[RPBE on r²SCAN geometries] WC in P-6m2, Os migration by the vacancy mechanism, on C's site, paired with a vacancy of C (remark: not checked against measurements; the host rearranges differently round the pair and the lone vacancy): solute–vacancy binding energy (positive = attractive) = 1.43 eV